With PBEsol, fully quasi-harmonic, we obtain for LaTbC₄ (space group C2/m, #12) a mean linear thermal expansion at 300 K in the full quasi-harmonic approximation by PBEsol of 9.9 10⁻⁶/K. Calculations on Zr5SiBi3 (space group P63/mcm) with GGA-PBEsol yield a mean linear thermal expansion at 300 K in the full quasi-harmonic approximation by PBEsol of 10.9 10⁻⁶/K, a share of the other modes' expansion at 300 K that stiffening modes cancel, by PBEsol of 0.0 % and a mismatch with 8 × 10⁻⁶/K of the mean linear thermal expansion from 300 to 1000 K by PBEsol of 2.8 10⁻⁶/K. Calculations on In₄Sb₃Te (space group P4̄3m, #215) with GGA-PBEsol yield a mean linear thermal expansion at 300 K in the full quasi-harmonic approximation by PBEsol of 1.6 10⁻⁶/K and a share of the other modes' expansion at 300 K that stiffening modes cancel, by PBEsol of 84 %. With GGA-PBEsol, we obtain for Ti₄As₃ (space group I4̄3d, #220) a mean linear thermal expansion at 300 K in the full quasi-harmonic approximation by PBEsol of 10.8 10⁻⁶/K, a share of the other modes' expansion at 300 K that stiffening modes cancel, by PBEsol of 0.0 % and a mismatch with 8 × 10⁻⁶/K of the mean linear thermal expansion from 300 to 1000 K by PBEsol of 3.2 10⁻⁶/K. With GGA-PBEsol, we obtain for Zr₅Sn₃N (space group P6₃/mcm, #193) a mean linear thermal expansion at 300 K in the full quasi-harmonic approximation by PBEsol of 9.4 10⁻⁶/K and a share of the other modes' expansion at 300 K that stiffening modes cancel, by PBEsol of 0.0 %. Calculations on KNaTm₂Pb₄ (space group P4/mmm, #123) with PBEsol, fully quasi-harmonic yield a mean linear thermal expansion at 300 K in the full quasi-harmonic approximation by PBEsol of 29.1 10⁻⁶/K. With GGA-PBEsol, we obtain for Na2Sr2PbO5 (space group P-1) a mean linear thermal expansion at 300 K in the full quasi-harmonic approximation by PBEsol of 17.2 10⁻⁶/K and a share of the other modes' expansion at 300 K that stiffening modes cancel, by PBEsol of 0.0 %. With GGA-PBEsol, we obtain for Li₂PdZnGa₂ (space group P3̄m1, #164) a mean linear thermal expansion at 300 K in the full quasi-harmonic approximation by PBEsol of 30.9 10⁻⁶/K, a share of the other modes' expansion at 300 K that stiffening modes cancel, by PBEsol of 0.0 % and a product of the bulk modulus at 0 K and the squared mean linear expansion at 300 K by PBEsol of 47.2 J/(m³ K²). With GGA-PBEsol, we obtain for Cu2ZnGa (space group Pmmn) a mean linear thermal expansion at 300 K in the full quasi-harmonic approximation by PBEsol of 21.9 10⁻⁶/K and a share of the positive part of the expansion at 300 K that modes with a negative Grüneisen parameter cancel, by PBEsol of 0.0 %. Calculations on ThRhSi3 (space group I4mm) with GGA-PBEsol yield a mean linear thermal expansion at 300 K in the full quasi-harmonic approximation by PBEsol of 8.3 10⁻⁶/K and a share of the other modes' expansion at 300 K that stiffening modes cancel, by PBEsol of 0.0 %. With GGA-PBEsol, we obtain for CeCo6Ni6B6 (space group R-3m) a mean linear thermal expansion at 300 K in the full quasi-harmonic approximation by PBEsol of 8.0 10⁻⁶/K and a share of the positive part of the expansion at 300 K that modes with a negative Grüneisen parameter cancel, by PBEsol of 0.0 %. With GGA-PBEsol, we obtain for LiAuGa (space group P6₃/mmc, #194) a mean linear thermal expansion at 300 K in the full quasi-harmonic approximation by PBEsol of 24.8 10⁻⁶/K, a share of the other modes' expansion at 300 K that stiffening modes cancel, by PBEsol of 0.0 % and a product of the bulk modulus at 0 K and the squared mean linear expansion at 300 K by PBEsol of 32.7 J/(m³ K²). With GGA-PBEsol, we obtain for Y₃Os (space group Pnma, #62) a mean linear thermal expansion at 300 K in the full quasi-harmonic approximation by PBEsol of 8.9 10⁻⁶/K and a share of the other modes' expansion at 300 K that stiffening modes cancel, by PBEsol of 0.0 %. With GGA-PBEsol, we obtain for HgIn₃Sb₃Te (space group R3m, #160) a mean linear thermal expansion at 300 K in the full quasi-harmonic approximation by PBEsol of 6.3 10⁻⁶/K and a share of the other modes' expansion at 300 K that stiffening modes cancel, by PBEsol of 36 %. Calculations on TiTaH₄ (space group I4₁/amd, #141) with GGA-PBEsol yield a mean linear thermal expansion at 300 K in the full quasi-harmonic approximation by PBEsol of 5.3 10⁻⁶/K and a share of the other modes' expansion at 300 K that stiffening modes cancel, by PBEsol of 0.0 %. Calculations on ZrOsSb (space group F4̄3m, #216) with PBEsol, fully quasi-harmonic yield a mean linear thermal expansion at 300 K in the full quasi-harmonic approximation by PBEsol of 7.8 10⁻⁶/K. With GGA-PBEsol, we obtain for GaAl₄GeSb₄ (space group I4̄, #82) a mean linear thermal expansion at 300 K in the full quasi-harmonic approximation by PBEsol of 4.2 10⁻⁶/K and a share of the other modes' expansion at 300 K that stiffening modes cancel, by PBEsol of 47 %. With GGA-PBEsol, we obtain for NiSi₂AsP₂ (space group Imm2, #44) a mean linear thermal expansion at 300 K in the full quasi-harmonic approximation by PBEsol of 3.8 10⁻⁶/K and a share of the other modes' expansion at 300 K that stiffening modes cancel, by PBEsol of 34 %. With GGA-PBEsol, we obtain for Th₂Pd₃Ge₄ (space group Cmcm, #63) a mean linear thermal expansion at 300 K in the full quasi-harmonic approximation by PBEsol of 11.6 10⁻⁶/K and a share of the other modes' expansion at 300 K that stiffening modes cancel, by PBEsol of 0.0 %. With GGA-PBEsol, we obtain for TmZn2 (space group Imma) a mean linear thermal expansion at 300 K in the full quasi-harmonic approximation by PBEsol of 16.2 10⁻⁶/K and a share of the other modes' expansion at 300 K that stiffening modes cancel, by PBEsol of 0.0 %. With GGA-PBEsol, we obtain for TbNi₂Ge₂ (space group I4/mmm, #139) a mean linear thermal expansion at 300 K in the full quasi-harmonic approximation by PBEsol of 12.4 10⁻⁶/K and a share of the other modes' expansion at 300 K that stiffening modes cancel, by PBEsol of 0.0 %. With GGA-PBEsol, we obtain for Na₃Y(BO₃)₂ (space group P2₁2₁2₁, #19) a mean linear thermal expansion at 300 K in the full quasi-harmonic approximation by PBEsol of 9.0 10⁻⁶/K and a share of the positive part of the expansion at 300 K that modes with a negative Grüneisen parameter cancel, by PBEsol of 23 %. Calculations on SrCaTl₁₆ (space group P4/mmm, #123) with GGA-PBEsol yield a mean linear thermal expansion at 300 K in the full quasi-harmonic approximation by PBEsol of 41.8 10⁻⁶/K, a share of the other modes' expansion at 300 K that stiffening modes cancel, by PBEsol of 0.0 % and an adiabatic warming under pressure at 300 K by PBEsol of 18.5 K/GPa. With PBEsol, fully quasi-harmonic, we obtain for CaPdAs (space group P6̄m2, #187) a mean linear thermal expansion at 300 K in the full quasi-harmonic approximation by PBEsol of 12.8 10⁻⁶/K.